{"formula": "TiBaO3", "sg": "P4mm", "case": "tetragonal perovskite structure, in tension along [001], other stresses relaxed", "xc": "r²SCAN", "remark": "in r2SCAN the structure is unstable, or nearly so, even before it's strained", "interatomic distance of the most elongated Ba-O neighbor pair at 0% strain in tension [Å]": 2.813, "interatomic distance of the most elongated Ba-O neighbor pair at 1% strain in tension [Å]": 2.809, "interatomic distance of the most elongated Ba-O neighbor pair at 2.5% strain in tension [Å]": 2.803, "interatomic distance of the most elongated Ba-O neighbor pair at 5% strain in tension [Å]": 2.796, "interatomic distance of the most elongated Ba-O neighbor pair at 7.5% strain in tension [Å]": 2.791, "interatomic distance of the most elongated Ba-O neighbor pair at 8.1% strain in tension [Å]": 2.790}